Calculated properties

compound & symmetry & system & functional & remark & ω$_{max}$(Γ) [cm^-1] \\
\hline
Rb2AuH5 & I4mm & +1.2% biaxial strain in the (001) plane & HISS+SOC & without LO-TO splitting & 2154 \\
SnGe3S2Se2 & R3m & - & DFT (PBEsol) & without LO-TO splitting & 249 \\
Ta$_{2}$W$_{2}$Ru & C2/m & - & PET-MAD-S 1.6 (machine-learned potential) & without LO-TO splitting & 185 \\
ZrN & P-62m & -1.2% biaxial strain in the (0001) plane & PET-OMAD-S (machine-learned potential) & without LO-TO splitting & 682 \\
Zr$_{2}$SnSe$_{3}$Te$_{3}$ & P3m1 & - & rVV10 & without LO-TO splitting & 222 \\
LiVCoAl & F-43m & biaxially strained by -1.2% in the (001) plane & DFT (r2SCAN) & without LO-TO splitting & 546 \\
tetragonal ZrOS & - & - & PET-OMAD-S (machine-learned potential) & without LO-TO splitting & 567 \\
Cu3Ti-type Cu$_{3}$Sn & - & - & DFT (r2SCAN) & without LO-TO splitting & 220 \\
NiSn & P6/mmm & - & MACE-MPA-0 (machine-learned potential) & without LO-TO splitting & 237 \\
LiLaScCd & F-43m & - & HSE03 & without LO-TO splitting & 281 \\
CdSn$_{3}$O$_{4}$ & Pmm2 & constrained to the MgSn$_{3}$O$_{4}$ lattice & rVV10 & without LO-TO splitting & 478 \\
La$_{2}$OS$_{2}$ & P4/nmm & - & r²SCAN+D3(BJ) & without LO-TO splitting & 504 \\
Sr$_{3}$Hg$_{2}$Mg$_{2}$P$_{4}$ & P-3m1 & - & DFT (PBEsol) & without LO-TO splitting & 316 \\
Sc$_{2}$SbSe & P4/mmm & - & DFT (PBEsol) & without LO-TO splitting & 267 \\
Ag$_{3}$PS$_{4}$ & P-43m & (111) biaxial strain, ε$_{∥}$ = +1.5%, ε$_{⊥}$ = 0 & SOGGA11 & without LO-TO splitting & 433 \\
ordered In$_{2}$S$_{0.5}$Se$_{0.5}$Te$_{2}$ & Pm & - & rVV10 & without LO-TO splitting & 226 \\